DFT results

r2SCAN gives ordered Zr₀.₇₅Ti₀.₂₅Te (P6̄m2) a shear elastic modulus of 58 GPa and a Young's modulus of elasticity of 145 GPa.
r2SCAN+U gives Ba₂NiTeO₆ (R3̄m) a total magnetic moment per atom of 0.0 μB per atom.
HSE06 gives ScGa₃HO₅ (C2/m) a mean atomic volume of 14 Å3/atom.
r2SCAN+rVV10 gives OsN₃F₂ (P1̄) a shear elastic modulus of 11 GPa and a Young's modulus of elasticity of 28 GPa.
r2SCAN predicts that Cd₂SiAs₄ (110) (I4̄) (remark: perhaps lowered by a distortion) has a surface energy γ of 0.2 J/m^2.
r2SCAN predicts that ThRu₃B (Pm3̄m) has a shear elastic modulus of 113 GPa and a Young's modulus of elasticity of 289 GPa.
r2SCAN gives ordered Hf₀.₅Zr₀.₅N (R3̄m) a r.m.s. velocity on the Fermi surface of 5.16 10⁵ m/s, a ħω_p,a of 3.31 eV, a ħω_p,b of 3.31 eV and an ωp (E ∥ c) of 2.55 eV.
HSE06 predicts that MgAgP (F4̄3m) (temperature: 300) has a HSE06 lattice thermal conductivity κ_lat in the c direction at 300 K from the phonon Boltzmann equation of 3.10 W/m-K.
r2SCAN gives Mg₂AgB₃ (190) (Cmcm) an E_vac − EF of 3.9 eV.
PBEsol predicts that Mo2GaB (P63/mmc) has a total magnetic moment per atom of 0.0 μB per atom.
r2SCAN+rVV10 gives ordered GeSe₀.₅S₀.₅ (P2₁/m) a bulk elastic modulus of 30 GPa.
r2SCAN predicts that TmHf₃B₈ (P6/mmm) has a mean atomic volume of 10 Å3/atom.